When a TaYN2O(1 0 0) slab in Pnma (thickness t = 5.7 Å) is calculated with HSE06, the surface energy is 1.44 J/m².